reaction Ir(EtCp)(cod)* → Ir(cyclo[CCH2CH2CHCHCH2CH2CH])(EtCp)* + H* on Ir(211) precovered with 7.7 O per nm², 1.82 nm² cell, cod: 1,5-cyclooctadiene by RPBE//rev-vdW-DF2 (remark: the barrier may be too high, as the path starts above the reactants' lowest state; the clean surface was searched harder than the layer; it binds differently on the clean surface) -> transition-state destabilisation relative to the clean surface, both energies referenced to the gas (positive = less stable) 3.10 eV
MoO₂Cl₂ + GeH₄ → Mo(GeH₃O)(OH)Cl₂ (addition, gas phase) by transition-state theory with Eckart tunneling on PBE0-D3(BJ)//ωB97X-D3(BJ) (remark: not checked against measurements; needs a change of spin, so may be far slower; may be far slower at low pressure; a path in another spin may be far faster) -> singlet-channel log₁₀[k∞(100 °C)/(cm³ molecule⁻¹ s⁻¹)] -34.7, singlet-channel log₁₀[k∞(200 °C)/(cm³ molecule⁻¹ s⁻¹)] -30.3, singlet-channel log₁₀[k∞(300 °C)/(cm³ molecule⁻¹ s⁻¹)] -27.3, singlet-channel log₁₀[k∞(400 °C)/(cm³ molecule⁻¹ s⁻¹)] -25.2
m-ZrO₂, vanadium replacing Zr, charge +2, spin 1/2, about C1 symmetry, nucleus: O with 3 Zr at 2.05 to 2.16 Å, 2.61 Å from the atom with the most spin by DD-PBE0 on HSE06 geometries (remark: a lower, rearranged state exists) -> ¹⁷O A_iso -11.7 MHz, anisotropic part b of the ¹⁷O hyperfine interaction (A∥ = a_iso + 2b) -14.7 MHz, electric quadrupole interaction constant eQV_zz/h of O-17 -0.85 MHz, N↑ − N↓ in the atom's Voronoi cell 0.087 electrons
Ni/Si-terminated NiSi(010) with one Si atom 5.0 Å below the surface replaced by Ir, axes b < a < c by r2SCAN+rVV10 on rescaled rev-vdW-DF2 geometries (remark: the same calculation in rev-vdW-DF2 missed its lab check on pure metals) -> Ir-for-Si substitution energy vs. solid iridium and silicon 2.47 eV
2H-AlN, Ca-Sc pair (Ca_Al–Sc_Al), charge +1, spin 1, about Cs symmetry, nucleus: Al with 4 N at 1.85 to 1.94 Å, 1.94 Å from the atom with the most spin, mean of 2 alike by PBEsol on HSE06 geometries (remark: the isotropic part lacks core polarization) -> ²⁷Al isotropic hyperfine coupling constant -7.99 MHz, ²⁷Al dipolar hyperfine coupling b (A∥ = a_iso + 2b) 0.34 MHz
reaction HfCp2* + H* → Hf(Cp)* + CpH* on Si-terminated HfSi(210) (axes b < c < a) by RPBE//rev-vdW-DF2 (remark: the saddle is only one stage's, and another may be higher; a lower path, on which other bonds change too, may exist; DFT didn't follow the whole path) -> activation barrier from reactants adsorbed at infinite separation 1.28 eV
MgAl₂O₄ spinel, interstitial K by r2SCAN with HSE06 band edges + a hydrogenic model with r2SCAN's band mass (remark: a lower state may be missing; the host's gap may be too narrow) -> (+/0) CTL above the VBM 7.10 eV, (+/0) CTL below the CBM 0.08 eV
a single B adatom on Au(111) by RPBE (remark: not checked against measurements) -> adsorption energy relative to the free atom (negative = bound) -4.343 eV
Re6 cluster adsorbed on clean MgO(100), lowest form found, unreacted with the surface by r2SCAN+rVV10 (remark: this method missed its lab check) -> island binding energy per atom with respect to well-separated adatoms (> 0 if bound) 3.64 eV, energy cost of splitting off one atom as an isolated adatom 5.70 eV, energy per metal atom referenced to the bulk phase of the metal 3.18 eV, mean adsorption energy per atom relative to free atoms (positive = exothermic) 4.78 eV, binding energy relative to separate adsorbed clusters of 4 and 2 atoms (positive if bound) 6.69 eV, binding energy relative to separate adsorbed clusters of 3 and 3 atoms (positive if bound) 8.09 eV
α-quartz SiO2 (P3221), P on Si's site next to Sn on Si's site, net spin 1 μB at charge 0 and 0 μB at charge -1, in a metastable form at charge -1 by HISS (remark: such values missed their lab check) -> ΔE_rel at q = 0, initial geometry q = -1 1.63 eV, electron–phonon coupling strength (Huang–Rhys factor) in charge state 0, from the geometry of charge state -1 58, effective mode energy in charge state 0, one-dimensional 0/-1 configuration coordinate 23 meV, ΔE_rel at q = -1, initial geometry q = 0 1.70 eV, electron–phonon coupling strength (Huang–Rhys factor) in charge state -1, from the geometry of charge state 0 61, effective mode energy in charge state -1, one-dimensional 0/-1 configuration coordinate 23 meV
diffusion of the interstitial B along the Σ5 (210)[001] symmetric tilt grain boundary in L12 Al3Sc by DFT (PBEsol) (remark: not checked against measurements) -> defect segregation energy, E_seg, from the Al₃Sc bulk to the boundary (negative for attraction) -0.96 eV
reaction Mo((CH3)3CN)2(CH3NCH2)(N(CH3)2)* → Mo((CH3)3CN)2(N(CH3)2)* + CH3NCH2* on Mo/Si-terminated tetragonal MoSi2(110) by RPBE//rev-vdW-DF2 (remark: the barrier may be too low, as DFT didn't follow the whole path) -> activation energy from the adsorbed reactant 0.12 eV